{"compound": "NH2/H-terminated Si(100)-(2×1) (one of each per dimer, all NH2 on the same side of the dimer row)", "system": "band of the bend of NH bonded to Hf and Si (the higher in wavenumber of 2 such; one mode per cell) at the reacting site after the step N-H* + HfCl4 → N-HfCl3* + HCl, 1.2 nm² cell", "method": "rev-vdW-DF2", "remark": "the product may have lower forms", "wave number (harmonic) [cm^-1]": 968}
{"compound": "Q³ α-cristobalite SiO2(101) surface (4.9 SiOH nm⁻²)", "system": "band of the O-C stretch of CH3 bonded to O (mixed with the skeletal bend at Si bonded to C and three O; 2 modes per cell) at the reacting site after the step O-H* + Si(nPr)(OMe)3 → O-Si(nPr)(OMe)2* + MeOH, 1.6 nm² cell", "method": "GGA-PBEsol", "remark": "such values missed their lab check in r2SCAN+rVV10; the product may have lower forms", "intensity-weighted harmonic frequency ΣI_iω_i/ΣI_i [cm^-1]": 1080}
{"compound": "β-Si3N4(0001) with 6.0 NH2 and 6.0 NH per nm²", "system": "band of the bend of NH bonded to two Si (the 4th highest in wavenumber of 4 such; one mode per cell) at the reacting site after the step N-H* + Si(nPr)Cl3 → N-Si(nPr)Cl2* + HCl, 1.5 nm² cell", "method": "GGA-PBEsol", "remark": "such values missed their lab check in r2SCAN+rVV10; the product may have lower forms", "wave number (harmonic) [cm^-1]": 966}
{"compound": "hydroxylated monoclinic HfO2(-111), with 2.3 terminal OH and 2.3 bridging OH per nm²", "system": "band of the antisymmetric Mo-C stretch of C bonded to Mo and O (mixed with the skeletal bend at Mo bonded to five C and O; skeletal bend at C bonded to Mo and O; the lower in wavenumber of 2 such; one mode per cell) at the reacting site after the step Mo(CO)6 → Mo(CO)5* + CO, 1.3 nm² cell", "method": "rev-vdW-DF2", "remark": "such values missed their lab check in r2SCAN+rVV10; the product may have lower forms", "wave number (harmonic) [cm^-1]": 359}